Computed values

1. GaInO3 [R32], point defect Si_Ga, substituted fraction x = 1/8: MACE-MPA-0+D3(BJ) (machine-learned potential) energy of substitution -1.44 eV